When Al1 B2 Mo2 Re1 (I-4m2) is calculated with LDA, the TDDFT absorption depth at 30.4 nm is 13.5 nm, the TDDFT absorption depth at 58.4 nm is 7.3 nm, the reflectance at a wavelength of 30.4 nm from time-dependent density functional theory is 1.11 % and the reflectance at a wavelength of 58.4 nm from time-dependent density functional theory is 32.7 %.

We ran LDA on MoAlB MAB phase (Cmcm) and found that its TDDFT absorption depth at 30.4 nm is 13.3 nm, its TDDFT absorption depth at 58.4 nm is 11.7 nm, its reflectance at a wavelength of 30.4 nm from time-dependent density functional theory is 1.12 % and its reflectance at a wavelength of 58.4 nm from time-dependent density functional theory is 22.4 %.

We ran LDA on Fe1 Li1 P1 (P4/nmm) and found that its TDDFT absorption depth at 30.4 nm is 54.0 nm, its TDDFT absorption depth at 58.4 nm is 17.3 nm, its reflectance at a wavelength of 30.4 nm from time-dependent density functional theory is 0.21 %, its reflectance at a wavelength of 58.4 nm from time-dependent density functional theory is 9.4 % and its attenuation length at λ = 30.4 nm normalized to its value at λ = 58.4 nm is 3.1.

When D019 MoRh3 (P63/mmc) is calculated with LDA, the TDDFT absorption depth at 30.4 nm is 8.0 nm, the TDDFT absorption depth at 58.4 nm is 4.0 nm, the reflectance at a wavelength of 30.4 nm from time-dependent density functional theory is 2.86 % and the reflectance at a wavelength of 58.4 nm from time-dependent density functional theory is 30.2 %.